Cs2Ni3S4 (space group Fmmm)
functional: HISS
theoretical band gap Eg: 2.95 eV

Pb4S2SeTe (space group C2/m), (100) surface, 7.0 Å film
functional: r2SCAN
theoretical band gap Eg: 0.67 eV

Au8Ge(110) (space group I4/mmm), slab thickness = 6.2 Å
functional: HSE03
theoretical band gap Eg: 0.00 eV

Mg2Pb2S5Sn(11-20) (space group R3m), slab thickness = 7.9 Å
functional: vdW-DF2
remark: doubtful: the cells may differ in a second way, such as a distortion that only some of them made, so their differences needn't come from the stated change
theoretical band gap Eg: 1.75 eV

Ge3LaNi(100) (space group I4mm), slab thickness = 8.7 Å
functional: HSE06
theoretical band gap Eg: 0.00 eV

scotlandite (O3PbS), (010) slab, slab thickness = 10.6 Å
functional: LDA
theoretical band gap Eg: 2.93 eV

Pt3Ti2Zn(100) (space group C2/m), slab thickness = 4.1 Å
functional: LDA
theoretical band gap Eg: 0.00 eV

GeS2Se2Sn (space group Cm), two-dimensional crystal, N = 2 layers
functional: rev-vdW-DF2
theoretical band gap Eg: 0.24 eV